First-principles data

Calculations on the Mo3W/Al2O3 interface with r2SCAN with HSE06 band edges (remark: a learned potential made the glass; doubtful) yield a hole barrier of 4.283 eV.
Calculations on a ScB2(10-11) [P6/mmm] contact to CaS(100) [Fm-3m] with r2SCAN+rVV10 with HSE06 band edges (remark: this method failed a lab check: a barrier's change between two metals on one substrate) yield an electron barrier of 0.27 eV and a hole barrier of 3.13 eV.
With DFT-r2SCAN, we obtain for a Ca/ZnS(110) stack an interface energy of -5.70 J/m².
Calculations on P63/mmc Ti2AlC(0001) on F-43m InAs(110) with r2SCAN+rVV10 (remark: this method failed a lab check: work of separation) yield a work of separation of 2.80 J/m².